Calculated properties

compound, symmetry, system, theory, remark, result, expt.
TaNiCo2Cu2, "Imm2, orthorhombic", -, PBEsol, -, formation energy 0.00 eV atom⁻¹, -
LaYRhGe, "Amm2, orthorhombic", -, PBEsol, -, Poisson's ratio (Voigt–Reuss–Hill average) 0.327; longitudinal sound speed in the polycrystalline material 4.174 km/s; shear sound speed (polycrystalline) 2.116 km/s; θD from elastic constants 248.2 K, -
La2GaAl2Ge, P-6m2, -0.5% biaxial strain in the (0001) plane, mBEEF, -, DOS near EF (about ±0.2 eV) 0.406 states/eV per atom; mean in-plane stress σ∥ (positive = tensile) -0.927 GPa, -
Al4Nb7Mo, "I4/mmm, tetragonal", -, r2SCAN, -, DOS near EF (about ±0.4 eV) 0.720 states/eV per atom, -
LaZn2P2, I4/mmm, on the lattice of LaCu2P2, r2SCAN, -, ρλ figure of merit for c-axis transport 12.03 10⁻¹⁶ Ω m², -
CaRuRhP2, "I-4m2, tetragonal", -, SevenNet-l3i5 (machine-learned potential), -, formation energy -0.98 eV atom⁻¹, -
AgTl2AlF6, Fm-3m, -, HSE06, -, cell length a 8.592 Å; volumetric mass density 6.887 g/cm^3; mean nearest-neighbor separation 2.134 Å, -
FrLuTe2, "P63/mmc, hexagonal", -, PBEsol, -, K0 31 GPa, -
Li5VO5, "C2/m, monoclinic", in the Li5NbO5 lattice, PBEsol, -, calculated Eg^dir 1.656 eV, -
Ru5Ge, "P2/m, monoclinic", -, HSEsol, -, calculated band gap Eg 0.00 eV, -
AuInSb2, "Pmm2, orthorhombic", -, OFR2, -, formation energy 0.13 eV atom⁻¹, -
Mg2ScAg, F-43m, -, AM05+SOC, -, calculated band gap Eg 0.00 eV, -
RuCd2, "P4/mmm, tetragonal", -, MACE-MPA-0 (machine-learned potential), without LO-TO splitting, highest Γ-point phonon frequency 197 1/cm, -
TiRuRh2, P4/mmm, on the lattice of TiRuNi2, r2SCAN, -, mean nearest-neighbor separation 2.557 Å; mean Rh-site bond distance (CN = 12) 2.591 Å, -
MoIr, P4/mmm, -, HISS, -, calculated band gap Eg 0.00 eV, "MoIr (Pmma): band gap = 0 eV (a metal, no gap)"
Rb3BAs2, C2/c, -, PBEsol0, without LO-TO splitting, highest Γ-point phonon frequency 1004 1/cm, -